First-principles data

DFT (PBE) run on Ta2NbW3 (No. 6) finished: volume = 17.0 Å³ per atom
rev-vdW-DF2 run on ordered Cd0.25Hg0.75Te (No. 25), neutral mercury vacancy (V(Hg)) (site 2 of 4), pure-element reservoirs, 32-atom supercell (remark: doubtful: it includes the strain energy of another functional's geometry) finished: defect formation energy = 1.02 eV
DFT-LDA run on LiMoC2 (R-3m), Bi substituting for Mo, 1 in 7 (remark: doubtful: the cells may differ in a second way, such as a distortion that only some of them made, so their differences needn't come from the stated change) finished: density of states within about 0.4 eV of the Fermi level = 0.491 states/eV per atom
DFT (PBEsol) run on CsBe2BO3F2 (No. 155), phosphorus at the oxygen position (P(O)), substitution level 1/12 finished: net spin moment of the cell = 1 μB, largest spin moment on one atom = 0.198 μB
vdW-DF-cx run on CuInO2 (R3m), (11-20) surface, 7.0 Å film finished: electron affinity = 4.55 eV
DFT (PBEsol) run on stishovite (silicon dioxide) (No. 136), neutral lithium in an interstitial position (Li(i)), supercell of 24 atoms, under silicon-rich conditions finished: defect formation energy = 4.77 eV
PBEsol+D3(BJ) run on zinc-blende GaAs (F-43m), neutral As-on-Ga antisite, 54-atom cell (remark: doubtful) finished: net spin moment of the cell = 0.072 μB
DFT (r2SCAN) run on LiHg3 (No. 194), neutral mercury-on-lithium antisite defect (Hg(Li)), supercell of 24 atoms, under mercury-rich conditions finished: defect formation energy = 0.38 eV
DFT (PBE) run on NbWO4 (010) (No. 65), t_film = 3.6 Å finished: mean distance to the nearest neighbour = 1.976 Å, distance between the film's outermost nuclei = 2.654 Å, shortest distance between two atoms = 1.928 Å
LAK run on zirconium silicon sulfide (ZrSiS) (No. 129), neutral sulfur vacancy (V(S)), pure-element reservoirs, 24-atom supercell (remark: doubtful: it includes the strain energy of another functional's geometry) finished: defect formation energy = 3.56 eV
PW91 run on Ti2HfCN2 (I4/mmm), V substituting for Ti, 1 in 10 (remark: doubtful: it includes the strain energy of another functional's geometry) finished: substitution energy = 1.50 eV
DFT (PBE) run on In3Ga2P4As (11-20) (No. 160), t_film = 6.2 Å finished: mean distance to the nearest neighbour = 2.460 Å, distance between the film's outermost nuclei = 4.926 Å, shortest distance between two atoms = 2.345 Å